Q: What does rev-vdW-DF2 give for Ni(CO)₄* on H-precovered Ni-terminated δ-Ni₂Si(100) (cell axes ordered b < a < c, 7.6 H per nm²) (simulation cell of 1.05 nm² in the surface plane) (remark: the layer rearranges into a higher form than its reference, and a lower one may exist; an adsorbed state may be short-lived; it may split as it lands)?
A: The shortest adsorbate-surface Ni-Ni bond length is 2.50 Å, the shortest C-Ni distance (adsorbate C, surface Ni) is 1.84 Å, the longest Ni-C bond length in the adsorbate is 2.01 Å and the longest C-O bond length in the adsorbate is 1.17 Å.